First-principles data

| crystal | space group | system | method | remark | result | observed |
|---|---|---|---|---|---|---|
| Ti3Ga(111) slab | #221 | slab thickness = 9.2 Å | LDA | doubtful: it includes the strain energy of another functional's geometry | surface energy 2.15 J/m2 | - |
| Ni3Ge(100) slab | #139 | slab thickness = 9.0 Å | HISS | - | computed band gap 0.00 eV | - |
| rocksalt ZnO | #225 | Sn_{Zn}, 1 of 27 replaced | HISS | - | computed widest gap near the Fermi level 2.429 eV; computed gap between filled and empty levels 1.504 eV | undoped ZnO (phase not stated): band gap = 3.37 eV (intrinsic ZnO) |
| Ca2Ta2NiPd11 | I4/mmm | - | PBEsol | - | energy of formation -0.49 eV/atom | - |
| Mo2Ir3Co3 | #187 | W_{Mo} (site 1 of 2), 1 of 6 replaced | HSE06 | - | density of states within about 0.4 eV of the Fermi level 0.382 states/eV per atom; spin polarisation near the Fermi level -10.25 %; net spin moment of the cell 15.01 μB; largest spin moment on one atom 2.014 μB | - |
| CoCu3Al6 | P3m1 | (11-20) surface, 8.1 Å film | r2SCAN | - | surface energy 1.47 J/m2 | - |
| Ga4Al4Te3Se5 | #156 | neutral v_{Te} (site 1 of 3), 48 atoms per supercell, pure elements as reference | PET-OMat-S+D3(BJ) (machine-learned potential) | - | defect formation energy 1.75 eV | - |
| HfPt4Ni3 | C2/m | - | r2SCAN+rVV10 | - | largest spin moment on one atom 0.972 μB | - |